* fluorine incorporated in place of oxygen in the amorphous InGaZnO4 network, at an O site originally bonded to Ga at 1.89 Å, Ga at 1.89 Å, In at 2.20 Å: HSE06 (relaxed in HSE06) (remark: a learned potential made the glass; not checked against measurements; one site in one model) energy change on filling the oxygen vacancy from ½F2 (charge 0 before and +1 after, Fermi level at the conduction band edge, negative if favourable) -4.64 eV, energy change on filling the oxygen vacancy from ½F2 (charge +2 before and +1 after, Fermi level at the conduction band edge, negative if favourable) -3.95 eV
* cyclic surface species [C(CH(CH)(CH2))CCHC(CH3)(O)CCH] on Ru(10-15): rev-vdW-DF2 (remark: this method missed its lab check) formation energy relative to CH4(g), H2O(g) and H2(g) 8.67 eV
* α-cristobalite SiO2(101) with 4.9 single silanols per nm², C atom (in C3H9NSi; bonded to 3 H and N; one of 2 alike) of the adsorbed product of the step O-SiMe2(NMe2)* + H → O-SiMe(NMe2)* + CH4 (earlier: SiMe2(NMe2)2 binds at O-H and loses NMe2 as HNMe2), coverage 0.61 per nm²: r2SCAN+rVV10 (remark: the product may have lower forms) length of the shortest carbon–hydrogen bond 1.09 Å, maximum bond distance r_max(C–H) 1.10 Å, d_C-N 1.47 Å, height h above the top non-H atom of the adsorbate-free slab 1.7 Å